Calculated properties

* BiScAl2O6 (space group I-42m, #121): r²SCAN volume 10 A^3/atom
* Nb3MoS8 (space group Cm), +2.4% biaxial strain in the (100) plane: GGA-PBE electronic DOS in a window of about ±0.4 eV centered on the Fermi energy 0.530 states/eV per atom
* CdTe (space group P6_3/mmc, #194): r2SCAN+rVV10 (remark: doubtful: it includes the strain energy of another functional's geometry) relative energy vs. the wurtzite polymorph 150.1 meV atom⁻¹
* W2TiRuO8 (space group P2/m, #10), +1% isotropic strain within the (001) plane: GGA-PBE distance from ruthenium to the furthest atom in its first coordination sphere 2.062 Å, lattice strain Δd/d_0 of the (001) planes -1.217 %
* ordered InTe0.5Se0.5 (space group P3m1, #156): r²SCAN average electron effective mass 0.10 m_e
* Na3CuBr4 (space group P-43m, #215): MACE-MPA-0 (machine-learned potential) (remark: without LO-TO splitting) highest Γ-point phonon frequency 170 cm⁻¹
* Ga2SbAs (space group P-4m2), +1.12% shear strain between [100] and [001]: HSE06@PBE theoretical bandgap energy 0.9 eV [experiment: unstrained GaAs0.5Sb0.5 (alloy, F-43m): band gap 0.81 eV]
* Ga2Te3 (space group Cc, #9): LDA density 5.838 g cm⁻³, mean distance to the closest neighbouring atom 2.582 Å, unit-cell parameter a 12.34 Å, unit-cell edge length b 7.110 Å, c-axis lattice parameter 7.851 Å, conventional unit cell angle β 120.4 deg [experiment: Ga2Te3 (cubic, F-43m): density 5.57 g/cm³ (298 K)]